- silicon (Si), vanadium at an interstitial site: r2SCAN meta-GGA (remark: this charge state isn't settled; may be far off, from a poor partition) net atomic charge of V from Bader analysis, defect charge state +1 0.93 e, net atomic charge of V from Bader analysis, defect charge state 0 0.78 e
- ferroelectric orthorhombic zirconium dioxide, vanadium on the Zr site: r2SCAN meta-GGA net atomic charge of V from Bader analysis, defect charge state +1 2.36 e, net atomic charge of V from Bader analysis, defect charge state 0 2.19 e, net atomic charge of V from Bader analysis, defect charge state -1 1.96 e, net atomic charge of V from Bader analysis, defect charge state -2 1.59 e
- cadmium telluride (CdTe), vanadium on the Cd site: r²SCAN+rVV10 net atomic charge of V from Bader analysis, defect charge state +1 1.23 e, net atomic charge of V from Bader analysis, defect charge state 0 1.11 e
- beta-Ga2O3 (C2/m), vanadium (V, which isn't a vacancy) on Ga's site, on the 4i site with 6 O neighbours at a mean 2.00 Å: r2SCAN meta-GGA net atomic charge of V from Bader analysis, defect charge state +2 2.39 e, net atomic charge of V from Bader analysis, defect charge state +1 2.23 e, net atomic charge of V from Bader analysis, defect charge state 0 1.96 e
- vanadium on W's site beside C on S's site in free-standing monolayer 2H-WS2: HSE06 hybrid DFT (remark: such sites, shapes and spins missed their lab check) net atomic charge of V from Bader analysis, charge state -1 1.48 e, nearest-neighbor C–V distance in charge state -1 1.93 angstrom, net atomic charge of C from Bader analysis, charge state -1 -0.97 e, total spin magnetization for charge state -2 1 μB, nearest-neighbor V–C distance in charge state -2 1.97 angstrom, net atomic charge of V from Bader analysis, charge state -2 1.49 e
- gallium phosphide (GaP), vanadium on the Ga site: r2SCAN meta-GGA net atomic charge of V from Bader analysis, defect charge state 0 1.31 e, net atomic charge of V from Bader analysis, defect charge state -1 1.18 e
- 2H-WSe2 (P63/mmc), vanadium (V, which isn't a vacancy) on W's site: r²SCAN+rVV10 net atomic charge of V from Bader analysis, defect charge state 0 1.32 e, net atomic charge of V from Bader analysis, defect charge state -1 1.30 e
- cubic indium(III) oxide, vanadium on the In site, 24d Wyckoff site with 6 oxygen neighbors, average site–O distance 2.19 Å: r2SCAN meta-GGA net atomic charge of V from Bader analysis, defect charge state +2 2.35 e